2H-lead diiodide was studied in r2SCAN + spin-orbit coupling, where its intrinsic σ/τ along the a axis at 900 K equals 0.00017 ×10¹⁸ per Ω m s and its intrinsic electrical conductivity in the c direction divided by the relaxation time at 900 K equals 4.2e-05 ×10¹⁸ per Ω m s. Within r2SCAN + spin-orbit coupling, gamma-ZrNiH3 (remark: The undoped crystal's own electrons and holes change the coefficient by 10 μV/K or more up to 10²¹ per cm³ at 300 K, up to 10²¹ at 600 K and up to 10²¹ at 900 K, and the second set's often at heavier doping and lower temperature too. Those values hang on the overlap, and on giving electrons and holes the same relaxation time. r2SCAN can close a real gap) is found to have an intrinsic σ/τ along the a axis at 300 K of 390 ×10¹⁸ per Ω m s, an intrinsic σ/τ along the a axis at 600 K of 390 ×10¹⁸ per Ω m s, an intrinsic σ/τ along the a axis at 900 K of 390 ×10¹⁸ per Ω m s, a b-axis electrical conductivity per relaxation time σ/τ of the undoped material at 300 K of 240 ×10¹⁸ per Ω m s, a b-axis electrical conductivity per relaxation time σ/τ of the undoped material at 600 K of 250 ×10¹⁸ per Ω m s and a b-axis electrical conductivity per relaxation time σ/τ of the undoped material at 900 K of 250 ×10¹⁸ per Ω m s. Within r2SCAN + spin-orbit coupling, SrYCuTe2Se (#63) (remark: The undoped crystal's own electrons and holes change the coefficient by 10 μV/K or more up to 10¹⁸ per cm³ at 900 K, and the second set's often at heavier doping and lower temperature too. Those values hang on the gap, and on giving electrons and holes the same relaxation time. r2SCAN usually makes a gap too narrow. HSE06 gives these bands a gap of 1.10 eV) is found to have an intrinsic σ/τ along the a axis at 600 K of 0.0033 ×10¹⁸ per Ω m s, an intrinsic σ/τ along the a axis at 900 K of 0.073 ×10¹⁸ per Ω m s, a b-axis electrical conductivity per relaxation time σ/τ of the undoped material at 600 K of 0.0018 ×10¹⁸ per Ω m s, a b-axis electrical conductivity per relaxation time σ/τ of the undoped material at 900 K of 0.040 ×10¹⁸ per Ω m s, an intrinsic electrical conductivity in the c direction divided by the relaxation time at 600 K of 0.0012 ×10¹⁸ per Ω m s and an intrinsic electrical conductivity in the c direction divided by the relaxation time at 900 K of 0.026 ×10¹⁸ per Ω m s. Hf3Pd4As4 (#6) was studied in r2SCAN + spin-orbit coupling (remark: The undoped crystal's own electrons and holes change the coefficient by 10 μV/K or more up to 10²⁰ per cm³ at 300 K, up to 10²⁰ at 600 K and up to 10²¹ at 900 K, and the second set's often at heavier doping and lower temperature too. Those values, of which some even have their sign reversed, hang on the overlap, and on giving electrons and holes the same relaxation time. r2SCAN can close a real gap. HSE06 gives these bands no gap), where its intrinsic conductivity per unit relaxation time (σ/τ) at T = 300 K equals 15 ×10¹⁸ per Ω m s, its intrinsic conductivity per unit relaxation time (σ/τ) at T = 600 K equals 18 ×10¹⁸ per Ω m s and its intrinsic conductivity per unit relaxation time (σ/τ) at T = 900 K equals 21 ×10¹⁸ per Ω m s.